DFT results

According to HSE06-D3(BJ)//r²SCAN+rVV10, the etch step (*Ge)SiBr3 + H2O(g) → *GeH + SiBr3(OH)(g) (H2O breaking the last Si-Ge back bond) on H-Ge(111) surface with each top Ge atom singly terminated (in-plane cell area of 1.25 nm²) (remark: its k-points omit Γ, so the gap may be too wide) has a vacuum-aligned lowest unoccupied level of the product slab, free of gaseous products of -3.06 eV.